With transition-state theory on ωB97M-V//r²SCAN+rVV10, we obtain for the reaction O-H* + HfI4 → O-HfI3* + HI at a full inhibitor layer of (dimethylamino)trimethylsilane (bound by SiMe3(NMe2) + H* → SiC3H9* + C2H7N; 2.5 per nm²), less one molecule per cell, on amorphous HfO2 with 6.7 OH per nm² (1.19 nm² cell, gas at 10 Pa) (remark: not checked against measurements; a higher saddle may lie on the way; a lower path may exist; from a constrained structure, not a true saddle; one patch of a glass that a learned potential made; the rate leaves out the wait in a deeper state, so may be far too fast; the top may be a constrained point on the way into the layer; with estimated vibrations) a log10 of the net rate per site in s⁻¹ at 150 °C, ignoring competing reactions of -2.9, a log10 of the net rate per site in s⁻¹ at 250 °C, ignoring competing reactions of 0.0 and a log10 of the net rate per site in s⁻¹ at 350 °C, ignoring competing reactions of 2.0.